First-principles data

compound  symmetry  system  functional  net moment [μB/atom]
Rb2LiCrI6  P-3m1  (10-10) slab, 13.6 Å thick film  TASK  0.30
YFeF6  Fm-3m  (001) slab, 8.2 Å thick film  LDA+U  0.62